Calculated properties

amorphous Fe74B13Co7Nb6 by DFT (r2SCAN) (remark: a learned potential made the glass) → phonon heat capacity C_v(100 K) in the harmonic approximation 0.226 J/(g K), phonon heat capacity C_v(150 K) in the harmonic approximation 0.317 J/(g K), phonon heat capacity C_v(200 K) in the harmonic approximation 0.369 J/(g K), phonon heat capacity C_v(250 K) in the harmonic approximation 0.400 J/(g K), phonon heat capacity C_v(300 K) in the harmonic approximation 0.420 J/(g K), phonon heat capacity C_v(400 K) in the harmonic approximation 0.442 J/(g K)